Computed values

compound & symmetry & case & theory & remark & result \\
\hline
CrMoC2 & R-3m & +2% biaxial strain in the (0001) plane & DFT (PBE) & - & magnetization M 0.4 μB/atom \\
In4Te5O & Cm, monoclinic & - & SevenNet-l3i5+D3(BJ) (machine-learned potential) & - & formation enthalpy -0.4 eV/atom \\
Pd3Bi2AlI2 & I-4m2, tetragonal & - & rSCAN & doubtful: it includes the strain energy of another functional's geometry & formation enthalpy -0.3 eV/atom \\
InGa3P4 & P-4m2, tetragonal & - & PET-OMat-S+D3(BJ) (machine-learned potential) & - & volume 21 Å^3/atom \\
AlBAs2 & I212121, orthorhombic & - & PBEsol+D3(BJ) & - & calculated E_g (direct) 0.811 eV \\
BaCaRu2O6 & Imm2, orthorhombic & - & DFT (PBE) & - & mass density 6.262 g/cm³; mean nearest-neighbour (NN) spacing 2.107 Å; lattice constant a 5.651 Å; length of lattice vector b 7.903 Å; unit cell dimension c 5.647 Å; mean bond length between the Ca site and its 12 nearest neighbours 2.820 Å \\
TiWO5 & Pmn21, orthorhombic & ε_biax = -1% in the (001) plane & r2SCAN meta-GGA & - & calculated E_g (direct) 1.987 eV \\
CsLiO & Cmcm & - & DFT (PBEsol) & - & m_e* 0.44 m0 \\
Zr4O7Se & Pmm2, orthorhombic & - & DFT (PBEsol) & - & volume 13 Å^3/atom \\
SiPb & Pm-3m, cubic & - & SCAN & doubtful & ⟨v_F⟩ 13.00 10⁵ m/s; relative energy vs. the I-4m2 polymorph 114.4 meV/atom \\
wurtzite GaAs & P63mc & +1.5% biaxial strain in the (0001) plane & Tersoff (force field) & - & strain energy per atom 4.222 meV/atom; average in-plane stress (tensile positive) 1.965 GPa \\
FeB-type titanium monosilicide & Pnma, orthorhombic & -1.5% uniaxial deformation along [010] & DFT (PBE) & - & min. optical phonon freq. at Γ (imag. as negative) 164.8 cm⁻¹ \\
ZrTiN2I2 & Pmm2, orthorhombic & -0.8% uniaxial deformation along [100] & PBE+D3(BJ) & - & maximum first-shell I–neighbour separation r_max 3.146 Å; mean lateral strain ε_lat 0.205 % \\
rutile GeO2 & P42/mnm & +2.25% shear strain between [100] and [001] & DFT (PBE) & - & mean nearest-neighbour (NN) spacing 1.889 Å; shortest center-to-vertex distance in the Ge coordination polyhedron 1.889 Å; maximum first-shell Ge–neighbour separation r_max 1.948 Å \\
CuTaO3 & R-3c, rhombohedral & - & DFT (PBEsol) & - & volume 11 Å^3/atom \\
CrOF & - & sheet & HSE06 hybrid DFT & - & E_vac − E_CBM 4.3 eV \\